Computed values

At the r²SCAN level, luzonite-type InGa3P4 shows an atomic volume of 21.6 Å³ per atom.
According to r2SCAN+rVV10, Sr2Ca4SnGeS8 (Cm) has a volumetric mass density of 3.35 g cm⁻³, an E_hull (compound itself excluded from the hull) of 37 meV atom⁻¹ and a cohesive energy (E_coh) of 4.75 eV/atom.
At the GGA-PBEsol level, BeAlSiO3N (P21/m) shows a volumetric mass density of 3.00 g cm⁻³ and an E_hull (compound itself excluded from the hull) of 54 meV atom⁻¹.
At the r²SCAN level, the (11-20) surface of Cu3ZnMnS5 (R3m) shows a surface energy of 0.55 J m-2.
At the GGA-PBEsol level, trigonal Na6Zn5Mo11N22 (P3m1) shows a modulus of rigidity (G) of 97 GPa and a Young's modulus of 249 GPa.
At the r2SCAN+rVV10 level, cubic In2MoN4 (Fd-3m) shows a total magnetic moment per atom of 0.00 Bohr magnetons per atom.
According to r²SCAN, the (121) face of orthorhombic Mg7SiN6 (Ibam) has a surface energy of 1.64 J m-2.
According to r2SCAN+rVV10, orthorhombic germanium monosulfide has a volumetric mass density of 4.12 g cm⁻³, an E_hull (compound itself excluded from the hull) of 20 meV atom⁻¹ and a cohesive energy (E_coh) of 3.85 eV/atom. Measurements on it find a density of 4.24 g/cm³ (orthorhombic, single crystal, calculated from X-ray cell) and a cohesive energy of 715 kJ/mol (heats of formation).
According to r²SCAN, the (110) face of orthorhombic LiCaPbInSe4 (Imma) has an ionization potential of 5.17 eV.
According to optB86b-vdW, triclinic Pb2SnC6N3H24I7Br2 (P1) has an enthalpy of formation of -0.35 eV/atom.
At the r2SCAN+rVV10 level, cubic LiMg6AlO8 (Fm-3m) shows a modulus of rigidity (G) of 134 GPa and a Young's modulus of 317 GPa.
At the r²SCAN level, tetragonal LiTi4N5 (I4/m) (spin-orbit: if heavy) shows a r2SCAN logarithmically averaged phonon energy ħω_log, with the spin-orbit coupling correction if any of 37.5 meV, an intrinsic London penetration depth from r²SCAN, with any correction for spin-orbit coupling of 53 nm, a r2SCAN superconducting coherence length in the clean limit, including any spin-orbit correction of 81 nm, a r2SCAN Fermi-surface spread of the superconducting gap Δ_k, including any spin-orbit correction of 62 % and a λ⟨ω²⟩ (r2SCAN, with any SOC correction) of 1236 meV².
At the r²SCAN level, the (012) face of triclinic Rb3ReO5 (P-1) (remark: perhaps lowered by a distortion) shows a surface energy of 0.24 J m-2.
At the r2SCAN, of the electrons alone, at long wavelengths level, tetragonal Hf3Ti2GeO12 (I41/a) shows a birefringence of 0.150 and an index of refraction of 2.243.
According to r²SCAN, the (101) surface of NbMoGeSi3 (P4mm) has a surface energy of 2.03 J m-2.
According to r2SCANh, orthorhombic zinc tellurite (Pnma) (remark: without LO-TO splitting) has a maximum zone-center phonon frequency (no LO-TO splitting) of 733 cm^-1.